Simulation summary

TaNbCN [P4/mmm], +3% uniaxial strain along [001] / r²SCAN / average volume per atom 11.2 Å^3/atom